Calculated properties

| formula | theory | remark | barrier height ΦBp [eV] |
|---|---|---|---|
| largely disordered Lu/amorphous HfSiO4, interfacial oxygen 7 nm⁻² | r²SCAN with HSE06 band edges | a learned potential made the glass; doubtful | 5.118 |